PBEsol gives ZnCdGaAl3O8 (R3m) (-0.75% biaxial strain in the (0001) plane) an electron band mass of 0.30 m₀. WC predicts that InBN2 (P-4m2) has an electron band mass of 0.16 m₀. PBEsol gives Sn3SiO8 (P2) (uniaxially strained by +2% along [100]) an electron band mass of 0.21 m₀. GLLB-SC predicts that Ga2B2N3P (Pmm2) (at 2 gigapascals) has an electron band mass of 0.37 m₀. PBEsol gives Pb2SbNbO6 (Pmm2) an electron band mass of 0.50 m₀. PBE+D3(BJ) predicts that wurtzite AlN (P63mc) (at 12 GPa) has an electron band mass of 0.33 m₀. PBE+D3(BJ) predicts that InGaS2 (P-6m2) (+2% isotropic strain within the (0001) plane) has an electron band mass of 0.14 m₀. PBE gives GaBAsSb (R3m) (remark: doubtful) an electron band mass of 0.32 m₀.